{"compound": "lead oxide (PbO)", "system": "ultrathin sheet, +1.5% uniaxial strain in its plane, at right angles to a shortest lattice vector", "method": "DFT-PBEsol", "EA [eV]": 2.05}
{"compound": "GeSSe", "system": "ultrathin sheet", "method": "DFT-r2SCAN", "remark": "doubtful", "EA [eV]": 5.85}
{"compound": "Sb2STe2", "system": "ultrathin sheet, -1.2% biaxial strain in its plane", "method": "DFT-r2SCAN", "EA [eV]": 4.16}
{"compound": "Bi2As2SeTe5", "system": "ultrathin sheet", "method": "optB86b-vdW", "remark": "doubtful", "EA [eV]": 4.42}
{"compound": "vanadium sulfide (VS2)", "system": "ultrathin sheet, -0.75% uniaxial strain along a shortest lattice vector", "method": "DFT-PBE", "EA [eV]": 5.82}
{"compound": "In2GaSb3S9", "system": "sheet", "method": "DFT-PBE", "remark": "doubtful", "EA [eV]": 4.99}
{"compound": "gallium nitride (GaN)", "system": "ultrathin sheet", "method": "DFT-PBE", "EA [eV]": 3.12}
{"compound": "GeCl2", "system": "sheet", "method": "DFT-PBEsol", "EA [eV]": 4.35}
{"compound": "Sb2S3", "system": "sheet, +4.8% uniaxial strain along a shortest lattice vector, other dimensions held", "method": "HSE06@PBE", "EA [eV]": 5.30}
{"compound": "As2S3", "system": "ultrathin sheet", "method": "DFT-r2SCAN", "EA [eV]": 3.64}
{"compound": "MoO3", "system": "sheet", "method": "DFT (LDA)", "EA [eV]": 6.95}
{"compound": "InGaSe2", "system": "sheet, on the lattice of InGaS2", "method": "DFT-r2SCAN", "remark": "doubtful", "EA [eV]": 3.84}
{"compound": "SnHgSeTe", "system": "sheet", "method": "DFT (LDA)", "remark": "doubtful", "EA [eV]": 4.54}
{"compound": "Bi2SeTe2", "system": "ultrathin sheet", "method": "DFT-PBE", "EA [eV]": 4.61}
{"compound": "gallium telluride (GaTe)", "system": "ultrathin sheet", "method": "WC", "EA [eV]": 3.84}
{"compound": "vanadium oxide (V2O5)", "system": "ultrathin sheet", "method": "DFT-r2SCAN", "EA [eV]": 6.66}